Simulation summary

Ag substituting for W in hP12-WB2 (space group P63/mmc) (1 in 16) was studied in r2SCAN, where its density of states N(E) averaged over approximately EF ± 0.4 eV equals 0.244 states/eV per atom.

Within r2SCAN, a neutral Ga vacancy (site 1 of 6) in Ga6AlN7 (space group Cm) (28-atom cell) is found to have an average nearest-neighbor outward relaxation at the defect site of 0.183 Å and a maximum host-atom displacement of 0.207 Å.

A 2D form of VSn2Se6 (space group #12) (2-layer slab) was studied in r²SCAN+D3(BJ), where its EA equals 5.83 eV.

Aluminum incorporated on the germanium sublattice (Al_{Ge}) (site 1 of 5) in VMo3Ge5Si3 (space group #6) (1/10 substitution) was studied in HSE06, where its substitution energy E_sub equals 0.22 eV.

A neutral missing boron atom (v_{B}) (site 2 of 5) in InB5P3As3 (space group #8) (36-atom cell, μi = μi(pure element)) was studied in HSE06 (remark: doubtful: it includes the strain energy of another functional's geometry), where its formation enthalpy equals 0.22 eV.

MgCdZn6S8 (space group P-42m) was studied in DD-r²SCANH, where its calculated largest energy gap near the Fermi level equals 3.853 eV and its calculated energy separation between the highest filled and lowest empty states equals 3.853 eV.

The (11-20) surface of Nb2WCN2 (space group P-6m2) (4.4 Å film) was studied in PBEsol, where its density of states N(E) averaged over approximately EF ± 0.2 eV equals 0.713 states/eV per atom.

CrCo7 (space group #225) was studied in AM05 (remark: doubtful), where its density of states N(E) averaged over approximately EF ± 0.4 eV equals 1.285 states/eV per atom, its spin polarization near the Fermi level equals -56.34 % and its highest spin magnetic moment among all atomic sites equals 2.081 Bohr magnetons.

Within PBEsol, the (11-20) surface of Mg4IrPdIn2 (space group P-6m2) (4.6 Å film) is found to have a specific surface energy of 0.94 J m-2.

a (11-20)-oriented Sc4PtAu2Zn surface (space group #166) (film 9.4 angstroms in thickness) was studied in r²SCAN+SOC (remark: doubtful: it includes the strain energy of another functional's geometry), where its specific surface energy equals 1.26 J m-2.

MgAl11N8As4 (space group #156) (middle pair) was studied in HSE12s, where its density of states N(E) averaged over approximately EF ± 0.4 eV equals 0.069 states/eV per atom.

Within rSCAN, a (001)-oriented NaAsS2 surface (space group #15) (film 11.0 angstroms in thickness) (remark: doubtful: it includes the strain energy of another functional's geometry) is found to have a specific surface energy of 0.14 J m-2.